Calculated properties

Q: What does r²SCAN give for Au2In (#36)?
A: The number of electrons in occupied 5d states per Au atom is 9.7, the centre of gravity of the occupied Au 5d states with respect to the Fermi energy is -4.74 eV, the number of electrons in occupied 5s states per In atom is 1.4, the centre of gravity of the occupied In 5s states with respect to the Fermi energy is -5.83 eV, the number of electrons in occupied 5p states per In atom is 2.2 and the centre of gravity of the occupied In 5p states with respect to the Fermi energy is -3.85 eV.

Q: What does r2SCAN+rVV10 give for Tl3Ce3ScS8 (#166)?
A: The number of electrons in occupied 3d states per Sc atom is 1.5, the number of electrons in occupied 3p states per S atom is 4.6 and the centre of gravity of the occupied S 3p states with respect to the Fermi energy is -2.67 eV.

Q: What does r²SCAN give for ordered Ba0.5Sr0.5Au5 (#47)?
A: The number of electrons in occupied 5p states per Ba atom is 6.0, the centre of gravity of the occupied Ba 5p states with respect to the Fermi energy is -13.96 eV, the number of electrons in occupied 5d states per Au atom is 9.8 and the centre of gravity of the occupied Au 5d states with respect to the Fermi energy is -4.61 eV.

Q: What does r²SCAN give for Hf4AlSi (#97)?
A: The number of electrons in occupied 5d states per Hf atom is 3.0, the centre of gravity of the occupied Hf 5d states with respect to the Fermi energy is -1.36 eV, the number of electrons in occupied 3p states per Al atom is 2.4, the centre of gravity of the occupied Al 3p states with respect to the Fermi energy is -2.49 eV, the number of electrons in occupied 3p states per Si atom is 3.1 and the centre of gravity of the occupied Si 3p states with respect to the Fermi energy is -2.97 eV.

Q: What does r²SCAN give for Ag6V2O5(AsO4)2 (#15)?
A: The number of electrons in occupied 4d states per Ag atom is 9.9, the VBM-referenced center of mass of the occupied Ag 4d partial DOS is -1.80 eV, the number of electrons in occupied 3d states per V atom is 2.9, the VBM-referenced center of mass of the occupied V 3d partial DOS is -4.22 eV, the number of electrons in occupied 4s states per As atom is 0.5 and the VBM-referenced center of mass of the occupied As 4s partial DOS is -9.64 eV.

Q: What does r²SCAN give for MnRhIr3 (#8)?
A: The number of electrons in occupied 3d states per Mn atom is 5.5, the centre of gravity of the occupied Mn 3d states with respect to the Fermi energy is -3.03 eV, the number of electrons in occupied 4d states per Rh atom is 8.2, the centre of gravity of the occupied Rh 4d states with respect to the Fermi energy is -3.27 eV, the number of electrons in occupied 5d states per Ir atom is 7.9 and the centre of gravity of the occupied Ir 5d states with respect to the Fermi energy is -3.65 eV.

Q: What does r²SCAN give for MgFe2Pd8 (#12)?
A: The number of electrons in occupied 3d states per Fe atom is 6.4, the centre of gravity of the occupied Fe 3d states with respect to the Fermi energy is -3.94 eV, the number of electrons in occupied 4d states per Pd atom is 9.4 and the centre of gravity of the occupied Pd 4d states with respect to the Fermi energy is -2.85 eV.

Q: What does r²SCAN give for BaIn2As2O7 (#155)?
A: The number of electrons in occupied 4s states per As atom is 1.3, the VBM-referenced center of mass of the occupied As 4s partial DOS is -6.60 eV, the number of electrons in occupied 4p states per As atom is 1.7, the VBM-referenced center of mass of the occupied As 4p partial DOS is -3.48 eV, the number of electrons in occupied 2p states per O atom is 5.0 and the VBM-referenced center of mass of the occupied O 2p partial DOS is -2.55 eV.

Q: What does r²SCAN give for IrCu2Zn (#123)?
A: The number of electrons in occupied 5d states per Ir atom is 8.5, the centre of gravity of the occupied Ir 5d states with respect to the Fermi energy is -2.52 eV, the number of electrons in occupied 3d states per Cu atom is 9.7, the centre of gravity of the occupied Cu 3d states with respect to the Fermi energy is -2.81 eV, the number of electrons in occupied 3d states per Zn atom is 10 and the centre of gravity of the occupied Zn 3d states with respect to the Fermi energy is -7.28 eV.

Q: What does r²SCAN give for Nb3Mn8Si (#156)?
A: The number of electrons in occupied 4d states per Nb atom is 4.4, the centre of gravity of the occupied Nb 4d states with respect to the Fermi energy is -2.27 eV, the number of electrons in occupied 3d states per Mn atom is 5.8, the centre of gravity of the occupied Mn 3d states with respect to the Fermi energy is -2.65 eV, the number of electrons in occupied 3p states per Si atom is 3.1 and the centre of gravity of the occupied Si 3p states with respect to the Fermi energy is -4.11 eV.

Task: estimate the r²SCAN result for Mg2ScPaN4 (#10).
Answer: number of electrons in occupied 3d states per Sc atom 1.4, VBM-referenced center of mass of the occupied Sc 3d partial DOS -2.54 eV, number of electrons in occupied 6d states per Pa atom 2.0, VBM-referenced center of mass of the occupied Pa 6d partial DOS -3.42 eV, number of electrons in occupied 5f states per Pa atom 1.7 and VBM-referenced center of mass of the occupied Pa 5f partial DOS -1.88 eV

Q: What does r²SCAN give for Ru2Rh6Pt (#12)?
A: The number of electrons in occupied 4d states per Ru atom is 7.1, the centre of gravity of the occupied Ru 4d states with respect to the Fermi energy is -3.02 eV, the number of electrons in occupied 4d states per Rh atom is 8.1, the centre of gravity of the occupied Rh 4d states with respect to the Fermi energy is -3.19 eV, the number of electrons in occupied 5d states per Pt atom is 8.8 and the centre of gravity of the occupied Pt 5d states with respect to the Fermi energy is -4.14 eV.